Computed values

Formula & System & Functional & Remark & Free energy of the pre-reaction complex with respect to the isolated reactants at 25 °C [kJ mol⁻¹] & ΔG‡(TS1) relative to separated reactants (Ge–O formation + 2 H transfers, 25 °C) [kJ mol⁻¹] & Gibbs free energy change for forming the intermediate adduct from the separated reactants at 25 °C [kJ mol⁻¹] & ΔG(isolated reactants → transition state 2) for cleavage of the Ge–S bond at 25 °C [kJ mol⁻¹] & Gibbs energy ΔG of the post-reactive complex relative to the reactants at infinite separation (25 °C) [kJ mol⁻¹] \\
\hline
aqueous cleavage of the Ge-S bond of Ge(OH)3-SGeH3 (a cluster model of sulfur-passivated germanium) by water & 3 further explicit waters, in pure water, associative path & ωB97M-V/C-PCM//B3LYP-D4 & this method missed its lab check & 13.3 & 73.9 & 69.9 & 93.1 & 33.3 \\